Calculated properties

| Compound | Theory | Shortest bond from adsorbate Rh to surface Rh [Å] | Shortest bond from adsorbate C to surface Rh [Å] | Longest Rh-C bond length within the adsorbate [Å] | Longest C-C bond length within the adsorbate [Å] |
|---|---|---|---|---|---|
| Rh(C2H4)2 adsorbed on the Rh(111) surface | rev-vdW-DF2 | 2.43 | 2.17 | 2.16 | 1.46 |